Computed values

Formula  Case  Method  Remark  Change in s-orbital occupation in the atomic sphere relative to the same atom in the defect-free structure
amorphous InGaZnO4 cooled from the melt at 270 K/ps  Zn atom (with a share of the trapped electrons; neighbours O at 1.89, 1.94 and 2.07 Å; nearest metal In at 2.50 Å; 3.5 Å from the defect) at interstitial H (charge -1; as a hydroxyl; nearest metals Ga at 2.5 Å, Zn at 2.6 Å, Ga at 2.6 Å, In at 2.8 Å and Ga at 3.0 Å)  r²SCAN  a learned potential made the glass; metals trap two of the electrons, and in HSE06 such forms are almost never as stable as charge +1; includes a lasting rearrangement of the glass  0.07
amorphous phase of In-Ga-Zn-O with 2:1:2 cation stoichiometry  In atom (with a share of the trapped electrons; neighbours O at 2.16, 2.24, 2.24, 2.29 and 2.43 Å; nearest metal Zn at 2.66 Å; 2.57 Å from the defect) at interstitial H (charge -1; as a hydroxyl; nearest metals Zn at 2.5 Å, In at 2.6 Å, Ga at 2.6 Å, Zn at 2.6 Å and Zn at 2.7 Å)  r²SCAN  a learned potential made the glass; it may ionize in a larger cell; metals trap two of the electrons, and in HSE06 such forms are almost never as stable as charge +1  0.15
amorphous In2O3  In atom (with a share of the trapped electrons; neighbours O at 2.05, 2.20, 2.30 and 2.50 Å; nearest metal In at 2.90 Å; 3.86 Å from the defect) at interstitial H (charge -1; as a hydroxyl; nearest metals In at 2.7 Å, In at 2.9 Å, In at 2.9 Å, In at 3.0 Å and In at 3.2 Å)  r²SCAN  a learned potential made the glass; the structure isn't a minimum in HSE06; it may ionize in a larger cell; metals trap two of the electrons, and in HSE06 such forms are almost never as stable as charge +1; includes a lasting rearrangement of the glass  0.14
amorphous GaZnO_x (Ga/Zn = 1/5)  Ga atom (with a share of the trapped electrons; neighbours O at 1.90, 1.93 and 1.97 Å; nearest metal Zn at 2.41 Å; 2.93 Å from the defect) at an O vacancy holding one H (charge -1; as H on metal; the missing O was bonded to 1 Ga and 2 Zn; nearest metals Zn at 1.8 Å, Zn at 2.1 Å, Zn at 2.7 Å, Zn at 2.7 Å and Ga at 2.9 Å)  r²SCAN  a learned potential made the glass; metals trap two of the electrons, and in HSE06 such forms are almost never as stable as charge +1  0.13
amorphous phase of In-Ga-Zn-O with 5:1:6 cation stoichiometry  In atom (with a share of the trapped electrons; neighbours O at 2.03, 2.04, 2.21 and 2.26 Å; nearest metal Zn at 3.10 Å; 2.18 Å from the defect) at an O vacancy (charge 0; the missing O was bonded to 4 In; nearest metals In at 1.5 Å, In at 2.1 Å, In at 2.2 Å, In at 2.6 Å and Zn at 3.7 Å)  r²SCAN  a learned potential made the glass  0.05
amorphous phase of In-Ga-Zn-O with 3:1:2 cation stoichiometry  In atom (with a share of the trapped electrons; neighbours O at 2.19, 2.19 and 2.23 Å; H at 2.33 Å; nearest metal In at 3.02 Å; 2.1 Å from the defect) at an O vacancy holding one H (charge -1; as H on metal; the missing O was bonded to 2 In, 1 Ga and 1 Zn; nearest metals Zn at 1.9 Å, Ga at 2.0 Å, In at 2.1 Å, In at 2.4 Å and Ga at 3.4 Å)  r²SCAN  a learned potential made the glass; it may ionize in a larger cell; metals trap two of the electrons, and in HSE06 such forms are almost never as stable as charge +1  0.16
amorphous phase of In-Ga-Zn-O with 3:2:1 cation stoichiometry  In atom (with a share of the trapped electrons; neighbours O at 2.07, 2.18, 2.22, 2.31 and 2.48 Å; nearest metal In at 2.87 Å; 4.16 Å from the defect) at interstitial H (charge -1; as a hydroxyl; nearest metals Zn at 2.5 Å, Ga at 2.5 Å, In at 2.7 Å, In at 2.8 Å and Ga at 3.0 Å)  r²SCAN  a learned potential made the glass; metals trap two of the electrons, and in HSE06 such forms are almost never as stable as charge +1  0.06
amorphous phase of In-Ga-Zn-O with 2:2:1 cation stoichiometry  In atom (with a share of the trapped electrons; neighbours O at 2.11, 2.19, 2.22 and 2.24 Å; nearest metal In at 2.86 Å; 2.38 Å from the defect) at interstitial H (charge -1; as a hydroxyl; nearest metals Ga at 2.3 Å, In at 2.4 Å, In at 2.4 Å, Zn at 2.5 Å and Ga at 2.5 Å)  r²SCAN  a learned potential made the glass; it may ionize in a larger cell; metals trap two of the electrons, and in HSE06 such forms are almost never as stable as charge +1  0.13
Ga2O3 in the amorphous state  Ga atom (with a share of the trapped electrons; neighbours O at 1.98, 1.99 and 2.20 Å; nearest metal Ga at 2.96 Å; 1.98 Å from the defect) at interstitial H (charge -1; as a hydroxyl; nearest metals Ga at 2.0 Å, Ga at 2.5 Å, Ga at 2.5 Å, Ga at 3.1 Å and Ga at 3.7 Å)  r²SCAN  a learned potential made the glass; metals trap two of the electrons, and in HSE06 such forms are almost never as stable as charge +1  0.33
amorphous phase of In-Ga-Zn-O with 1:1:2 cation stoichiometry  Ga atom (with a share of the trapped electrons; neighbours O at 1.88, 1.90 and 1.91 Å; nearest metal Zn at 2.68 Å; 1.43 Å from the defect) at an O vacancy (charge 0; the missing O was bonded to 1 Ga and 3 Zn; nearest metals Ga at 1.4 Å, Zn at 1.7 Å, Zn at 2.0 Å, Zn at 2.2 Å and In at 2.9 Å)  r²SCAN  a learned potential made the glass  0.09
amorphous phase of In-Ga-Zn-O with 2:1:1 cation stoichiometry  Ga atom (with a share of the trapped electrons; neighbours O at 1.91, 1.94 and 2.02 Å; nearest metal Zn at 2.48 Å; 1.62 Å from the defect) at an O vacancy (charge 0; the missing O was bonded to 1 Ga and 2 Zn; nearest metals Ga at 1.6 Å, Zn at 1.6 Å, Zn at 2.8 Å, Zn at 3.0 Å and Zn at 3.3 Å)  r²SCAN  a learned potential made the glass  0.14
amorphous InZnO_x (In/Zn = 1/1)  In atom (with a share of the trapped electrons; neighbours O at 2.06, 2.20, 2.43 and 2.46 Å; nearest metal Zn at 2.79 Å; 1.67 Å from the defect) at an O vacancy (charge 0; the missing O was bonded to 1 In and 3 Zn; nearest metals In at 1.7 Å, Zn at 1.7 Å, Zn at 1.7 Å, Zn at 2.6 Å and Zn at 3.3 Å)  r²SCAN  a learned potential made the glass  0.11